First-principles data

When fluorite-type CuAl2 in Fm-3m is calculated with DFT (r2SCAN), the ρ is 4.14 g/cm^3, the atomization energy per atom is 3.90 eV per atom and the Fermi-level density of states is 0.271 per eV per atom. When CuAl2 (θ, tetragonal, I4/mcm) is measured, the density is 4.34 g/cm³.
When Zr3O in P6322 is calculated with Meep, on r²SCAN, the dense L/S contrast of the mask is 93.0 % and the two-pitch best-focus delta of the mask is 11.5 nm.
When the (010) surface of Co3TiO8 in P21/c is calculated with DFT (r2SCAN), the surface energy per unit area is 1.28 J/m².
We ran DFT (r2SCAN) on tetragonal Zr₂FeNiSb₂ (zirconium iron nickel antimonide) in I-42d and found that its E_f is -0.68 eV per atom.
We ran r²SCAN+rVV10 on a (331) slab of cubic BeIn₆As₄Se₄ in F-43m (remark: may be polar) and found that its surface energy per unit area is 0.83 J/m².
When monoclinic CsSrAsSe₄ in P2₁ is calculated with r²SCAN+rVV10, the volume per atom is 32.8 Å^3/atom.
We ran r²SCAN+rVV10 on rhombohedral Cu-Ag-Sn compound Cu₂Ag₂Sn in R-3m and found that its current spin polarisation (positive for majority spin) is 0.00 %, its root-mean-square Fermi speed ⟨v_F²⟩^(1/2) is 12.41 10⁵ m/s, its smallest unscreened plasma frequency for any polarisation direction is 6.45 eV, its ρλ product is 10.5 10⁻¹⁶ Ω m², its resistivity × electron MFP, best axis is 9.1 10⁻¹⁶ Ω m² and its resistivity times electron mean free path along the axis where the product is largest is 15.4 10⁻¹⁶ Ω m².
We ran hybrid DFT (HSE06) on orthorhombic Ba₂CeO₄ (barium cerium oxide) in Pbam and found that its computed band-gap energy is 4.10 eV.
When rhombohedral Y₃VO₆ (yttrium vanadium oxide) in R-3 is calculated with r²SCAN+U (remark: the magnetic order is undecided), the maximum local moment m_max is 1.59 μB, the Js is 0.17 T and the energy change from FM to the most stable non-FM ordering is 0.0 meV per magnetic atom.
We ran r²SCAN+U on tetragonal TiNbO₄ (titanium niobium oxide) in I4₁md and found that its bulk modulus B is 207 GPa.
When K3Ba2Bi5O15 in R-3m is calculated with r²SCAN+rVV10, the E_f is -1.66 eV per atom.
We ran Boltzmann equation in PET-MAD, on a structure that the potential relaxed and DFT didn't on tetragonal LaAl₄Ac₃O₁₂ (lanthanum aluminum actinium oxide) in P4/mmm (temperature: 300, grain: 20) and found that its four-phonon scattering fraction for heat-carrying phonons at 300 K (BTE, MLIP) is 4.0 %, its thermal-conductivity-weighted median phonon mean free path at 300 K from the BTE with a machine-learning interatomic potential is 26.6 nm, its lattice thermal conductivity along the a axis at 300 K from the Boltzmann transport equation with a machine learning interatomic potential is 11.68 W/m-K, its phononic thermal conductivity κph parallel to the crystallographic b axis at 300 K from the BTE with a machine learning potential (MLP) is 11.68 W/m-K, its c-axis κ_lat at 300 K from Boltzmann transport with a machine-learned force field is 10.05 W/m-K and its mean phonon thermal conductivity κph at 300 K and 20 nm grain size from the Boltzmann transport equation with a machine-learned interatomic potential is 5.76 W/m-K.
We ran DFT (r2SCAN) on the (101) surface of PdH in Pbam and found that its surface energy per unit area is 0.94 J/m².
When monoclinic Ca-Ni-In compound Ca₆NiIn in P2₁/m is calculated with DFT (r2SCAN), the maximum local moment m_max is 0.20 μB, the Js is 0.00 T, the magnitude of the spin polarization at the Fermi level is 0.00 % and the energy change from FM to the most stable non-FM ordering is -35.9 meV per magnetic atom.
When tetragonal KNaTaWO₆ in P4bm is calculated with DFT (r2SCAN), the ρ is 7.19 g/cm^3, the decomposition energy (negative if stable) is 10 meV per atom, the atomization energy per atom is 6.09 eV per atom and the Fermi-level density of states is 0.09 per eV per atom.
We ran HSE06 with spin-orbit coupling where it matters, at 300 K on cubic Lu₄C₃ (lutetium carbide) in I-43d (carriers: holes) and found that its HSE06 density-of-states hole mass mdh is 0.43 m₀.